DFT results

bare hexagonal La2O3(0001), C atom (bonded to 3 H and C) of intact adsorbed EtSH, coverage 0.83 per nm²
functional: r²SCAN ΔSCF on r²SCAN+rVV10 geometries
remark: not checked against measurements; at best metastable, as a reacted form is lower
initial-state part of the C 1s shift (relative to C bonded to 3 H and C in gaseous EtSH): 0.29 eV

H-covered Si(100)-p(2×1) with all dimers doubly occupied (one H per dimer Si), C atom (in C5H7NiO2; bonded to O and 2 C; one of 2 alike) of the adsorbed product of the step Si-H* + Ni(acac)2 → Si-Ni(acac)* + Hacac, coverage 0.85 per nm²
functional: r²SCAN ΔSCF on r²SCAN+rVV10 geometries
remark: not checked against measurements; the product may have lower forms
initial-state part of the C 1s shift (relative to C bonded to O and 2 C in gaseous Ni(acac)2): 0.34 eV